DFT-r2SCAN gives substitutional Ca on the Zn site (Ca_Zn) in inverse spinel SnZn2O4 (space group P4_122, #91) (4c Wyckoff site, 4 O neighbors, mean distance 1.99 Å) a QTAIM charge of the Ca atom with the defect in the 0 charge state of 1.59 e.